{"compound": "monoclinic gallium oxide", "system": "aluminum incorporated on the gallium sublattice adjacent to aluminum incorporated on the gallium sublattice (Al(Ga)–Al(Ga)), charge 0, on the Ga site with 6 O at 1.94 to 2.08 Å, atom: O with 2 Ga at 1.87 to 2.09 Å and 2 Al at 1.95 to 2.01 Å, 2.0 Å from the defect", "method": "HSE06 ΔSCF on r²SCAN geometries", "remark": "such values missed their lab check", "O 1s core-level shift relative to the same site in the perfect crystal [eV]": 0.07, "O 1s core-level shift with respect to the site-averaged pristine bulk value [eV]": 0.18}